Task: estimate the rev-vdW-DF2 result for CCHCHC(O)CHC* dissociation to CCHCHCCHC* + O* at the (111) surface of rhodium.
Answer: C-O distance in the transition state (breaking bond) 2.02 Å, magnitude of the transition state's imaginary frequency (rigid slab) 344 cm-1, net Bader charge on the adsorbate in the transition state -1.17 e and zero-point correction to the forward barrier -0.04 eV

Task: estimate the optB88-vdW//rev-vdW-DF2 result for Al(N(CH₃)₂)2(Cp)* → Al(N(CH₃)₂)(Cp)* + N(CH₃)₂* on the Al/Ir-terminated IrAl(110) surface (remark: this method puts whole depositions too far uphill).
Answer: reaction energy (each species adsorbed separately) 0.09 eV